the reaction cyclo[C(C)CHCHCHCH]* + O* → cyclo[C(C)CCHCHCH]* + OH* on Rh(211); harmonic transition-state theory on optB88-vdW//rev-vdW-DF2 (remark: the same calculation in rev-vdW-DF2 missed its lab check on barriers); log10 of the forward rate constant in s⁻¹ at 200 °C, per site at unit coverages: -2.1; log10 of the forward rate constant in s⁻¹ at 300 °C, per site at unit coverages: 0.5; log10 of the forward rate constant in s⁻¹ at 400 °C, per site at unit coverages: 2.3; base-10 logarithm of the per-site reverse rate constant in s⁻¹ at 300 °C and unit coverages: 2.5
reaction H2* → 2 H* on Mo(110) precovered with 1.1 PhEt per nm², 1.75 nm² cell, PhEt: ethylbenzene; harmonic transition-state theory on RPBE//rev-vdW-DF2 (remark: it may split as it lands); log10 of the forward rate coefficient in s⁻¹ at 200 °C: 12.7; log10 of the forward rate coefficient in s⁻¹ at 300 °C: 12.8; log10 of the forward rate coefficient in s⁻¹ at 400 °C: 12.8
the reaction Ru(EtCp)(dmpd)* → Ru(CH3C(CH)CHC(CH2)CH3)(EtCp)* + H* on Ru(10-15), dmpd: 2,4-dimethylpentadienyl; harmonic transition-state theory on RPBE//rev-vdW-DF2; log10 of the forward rate coefficient in s⁻¹ at 200 °C: 10.1; log10 of the forward rate coefficient in s⁻¹ at 300 °C: 10.6; log10 of the forward rate coefficient in s⁻¹ at 400 °C: 11.0; base-10 logarithm of the per-site reverse rate constant in s⁻¹ at 300 °C and unit coverages: 0.1; log10 of the reactive sticking coefficient at 300 °C: 0.0
the reaction Ir(EtCp)(chd)* → Ir(EtCp)* + chd* on Ir(211), chd: 1,3-cyclohexadiene; harmonic transition-state theory on optB88-vdW//rev-vdW-DF2 (remark: the same calculation in rev-vdW-DF2 missed its lab check on barriers; no saddle was found on the path); log10 of the forward rate coefficient in s⁻¹ at 200 °C: 6.5; log10 of the forward rate coefficient in s⁻¹ at 300 °C: 7.9; log10 of the forward rate coefficient in s⁻¹ at 400 °C: 8.9; base-10 logarithm of the per-site reverse rate constant in s⁻¹ at 300 °C and unit coverages: -5.4; log10 of the reactive sticking coefficient at 300 °C: 0.0
the reaction ring-C6* → chain-C6* on Si-terminated PtSi(011) (axes b < a < c), chain-C6: a chain of bare carbon atoms, ring-C6: a ring of bare carbon atoms; harmonic transition-state theory on RPBE//rev-vdW-DF2 (remark: the surface itself rearranges); log10 of the forward rate coefficient in s⁻¹ at 200 °C: 8.5; log10 of the forward rate coefficient in s⁻¹ at 300 °C: 9.3; log10 of the forward rate coefficient in s⁻¹ at 400 °C: 9.9; log10(k_rev/s⁻¹) at 300 °C: -6.8